Relaxed structures from a DFT study of gaseous TeMePh; name: methyl(phenyl)tellurium

They can include metastable forms and fragments. An ion may have rearranged or come apart. Learned potentials proposed many of the starting structures.

The neutral form of TeMePh (7 C, 8 H and 1 Te atoms, singlet), relaxed in ωB97X-D3(BJ):
16
pbc="F F F"
Te 0.874 0.564 -2.318
C 1.028 2.539 -1.573
H 1.685 2.565 -0.694
H 1.474 3.143 -2.375
H 0.037 2.942 -1.329
C -0.229 0.425 0.562
C -0.73 -0.223 1.695
C -0.885 -1.61 1.706
C -0.535 -2.35 0.574
C -0.032 -1.707 -0.557
C 0.123 -0.314 -0.571
H -0.12 1.511 0.576
H -1.001 0.366 2.576
H -1.278 -2.113 2.594
H -0.652 -3.437 0.571
H 0.243 -2.3 -1.435

The cation of TeMePh (7 C, 8 H and 1 Te atoms, charge +1, doublet), relaxed in ωB97X-D3(BJ):
16
pbc="F F F"
Te 0.976 0.528 -2.193
C 1.015 2.541 -1.608
H 1.657 2.647 -0.723
H 1.43 3.113 -2.448
H -0.01 2.874 -1.394
C -0.181 0.441 0.621
C -0.723 -0.218 1.716
C -0.915 -1.607 1.678
C -0.564 -2.349 0.544
C -0.018 -1.705 -0.56
C 0.173 -0.305 -0.523
H -0.034 1.522 0.66
H -0.998 0.348 2.609
H -1.346 -2.116 2.545
H -0.719 -3.43 0.523
H 0.257 -2.285 -1.447

The anion of TeMePh (7 C, 8 H and 1 Te atoms, charge -1, doublet), relaxed in ωB97X-D3(BJ):
16
pbc="F F F"
Te -1.291 0.371 -3.078
C 1.721 1.877 -0.441
H 1.488 1.214 0.396
H 2.536 2.601 -0.356
H 1.131 1.802 -1.359
C -1.494 0.346 0
C -1.185 -0.036 1.307
C -0.243 -1.041 1.551
C 0.376 -1.659 0.459
C 0.062 -1.274 -0.847
C -0.877 -0.258 -1.114
H -2.226 1.14 -0.176
H -1.682 0.463 2.147
H 0.005 -1.338 2.576
H 1.117 -2.45 0.626
H 0.562 -1.759 -1.691
